According to PBE0-D3(BJ)//ωB97X-D3(BJ), the gas-phase electron-impact dissociative ionization BCl2(NCO) + e⁻ → NCO⁺ + BCl2 + 2e⁻ (remark: not checked against measurements) has a thermodynamic threshold energy at 0 K of 17.34 eV.